Simulation summary

surface pair a-Si3N4 (NH2 at 4.3 nm⁻², NH at 4.3 nm⁻²) versus a-SiO2 (OH at 4.1 nm⁻²), initial uptake of tricarbonyl(trimethylenemethane)ruthenium after the inhibitor acetylacetone (enol) (100 Pa; a layer with a one-molecule gap in each cell wherever it stays), precursor pressure of 10 Pa
functional: transition-state theory on optB88-vdW//r2SCAN+rVV10 (no better than guessing on published processes)
remark: r2SCAN+rVV10 missed its lab check on sticking probabilities; first steps on ideal surfaces, not a film's selectivity; one patch of a glass that a learned potential made; the reference surface relaxed to a lower form; the slab has a lower form; this approach missed its lab check on selectivity
log10[uptake rate on Si3N4 / uptake rate on SiO2] at 150 °C: -12.0

the gas-phase dissociative electron attachment e⁻ + Hdmap → (CH3)2NCH2CHCH3⁻ + OH, parent molecule: 1-dimethylamino-2-propanol
functional: PBE0-D3(BJ)//ωB97X-D3(BJ)
remark: not checked against measurements
thermochemical onset at 0 K: 4.00 eV

orthorhombic (Pca2_1) HfO2(001) ferroelectric capacitor with Au(111) electrodes at zero bias, 8 cation planes thick, fcc Au strained to fit the film, abrupt single-domain model, polarization counted from cubic fluorite, at the interface that the polarization points toward
functional: r2SCAN+rVV10
remark: not checked against measurements; an electrode reconstructed; the film reconstructed here
film–electrode spacing, measured from the outermost cations to the first electrode plane: 2.69 Å
vertical buckling in the electrode's terminating layer at the interface: 0.48 Å
electrode Bader charge (half nearest the interface): -2.34 e/nm²
average Bader charge of the film's outermost O atoms: -1.26 e
Δz_max of the film's O beyond its outermost cations: 0.44 Å

In-Ga-Zn oxide (amorphous, 2:1:1 metal atomic ratio), Ga atom (bonded to 4 O; 2.78 Å from the defect) at an O vacancy holding two H (charge 0; as two H on metals; the missing O was bonded to 1 In, 1 Ga and 1 Zn; nearest metals Zn at 1.5 Å, Ga at 2.0 Å, In at 2.2 Å, Ga at 2.8 Å and Zn at 3.7 Å)
functional: r²SCAN
remark: such values missed their lab check; a learned potential made the glass
quadrupole interaction constant C_Q of the ⁷¹Ga nucleus: -21.7 MHz
electric-field-gradient (EFG) asymmetry η: 0.45

CH3CH2CH3 adsorbed on W(110)
functional: rev-vdW-DF2
internal C-C bond length of the adsorbate: 1.52 Å

COS adsorbed at the bare (100) facet of TiN, 0.86 intact molecules per nm²
functional: vdW-DF2
remark: the same calculation in r2SCAN+rVV10 missed its lab check
ΔE_ads (negative means binding): -0.85 eV

the gas-phase dissociation Ge(tBu)Cl3 → Ge(tBu)Cl2 + Cl
functional: ωB97M-V//ωB97X-D3(BJ)
remark: not checked against measurements
energy required to break the bond at T = 0 K: 4.01 eV

interstitial C at the asymmetric 53° grain boundary (12 -10 -2 3)/(-4 -6 10 13) in hcp Ru, site ranked 77 of 123 from the most stable by a learned potential, 0.77 solute atoms per nm²
functional: RPBE
remark: not checked against measurements
energy of segregation from the most favorable bulk Ru site (negative for exothermic segregation): -0.07 eV